Simulation summary

We ran r²SCAN+U on Sr₂FeAlO₆ (P4/mmm) and found that its aluminum electric field gradient (V_zz) is 1.81 ×10²¹ V/m², its EFG asymmetry parameter η at the Al site is 0.00, its magnitude of e²qQ/h at the Al site is 6.42 MHz and its highest Al NQR frequency is 1.92 MHz. We ran r2SCAN on HfRh (Immm) and found that its intraband plasma frequency is 3.62 eV, its Fermi-surface rms average of v_F is 4.62 ×10⁵ m/s, its ρλ is 18.7 ×10⁻¹⁶ Ω m², its lowest plasma frequency ω_p is 2.60 eV, its largest principal plasma frequency is 4.08 eV and its figure of merit ρλ along the optimal transport axis is 14.3 ×10⁻¹⁶ Ω m². When 121Sb Mössbauer spectroscopy of LaMg₃Sb₃ (R3̄) is calculated with r²SCAN+rVV10, the isomeric shift of Sb referred to InSb is 1.26 mm/s, the nuclear quadrupole coupling constant of antimony is 1.80 mm/s, the antimony electric field gradient (V_zz) is -4.11 ×10²¹ V/m² and the EFG asymmetry parameter η at the Sb site is 0.80. When Ti₂TaRh₃ (P4/mmm) is calculated with r2SCAN, the imaginary dielectric function ε_2 (interband only) at 3 eV is 20 and the imaginary dielectric function ε_2 (interband only) at 5 eV is 13. When Ba₃Co₂Sn₇ (Cmmm) is calculated with r2SCAN, the distance between the nearest cobalt and tin atoms is 2.59 Å and the distance between the nearest barium and tin atoms is 3.42 Å. When TlNiBr₃ (Pnma) is calculated with r²SCAN+U+rVV10, the mean Bader charge on thallium atoms is 0.69 e, the mean Bader charge on nickel atoms is 1.02 e and the mean Bader charge on bromine atoms is -0.57 e. When YbC6 (P63/mmc) is calculated with r2SCAN, the E_form is -0.06 eV/atom. We ran r2SCAN on Hf₆CrBi₂ (P6̄2m) and found that its intraband plasma frequency is 2.60 eV, its Fermi-surface rms average of v_F is 3.21 ×10⁵ m/s, its ρλ is 24.6 ×10⁻¹⁶ Ω m², its lowest plasma frequency ω_p is 1.61 eV, its largest principal plasma frequency is 3.89 eV and its figure of merit ρλ along the optimal transport axis is 11.0 ×10⁻¹⁶ Ω m².